Computed values

crystal & system & method & remark & E^f at E$_{F}$ of the metal electrode, vs. O$_{2}$ molecules [eV] & O scavenging energy, site to electrode interstitial (negative if favorable) [eV] & energy to move O from this site to the nearer interface (negative if favorable) [eV] \\
\hline
O vacancy in a stack of monoclinic HfO$_{2}$(010) sandwiched between Mo(110) electrodes, with an excess of 5.6 O per nm² & 1.7 Å from the electrode's outer plane at interface 2, at a site bonded to 2 Hf + 2 Mo, 9.4×10¹³ per cm² & LAK & one site in one model; not checked against measurements & 4.38 & 3.72 & 0.58 \\